DFT results

At the PBEsol level, a sheet of WMoSe2Te2 [Pm] (3 layers) (remark: doubtful) shows an electron affinity (EA) of 3.9 eV.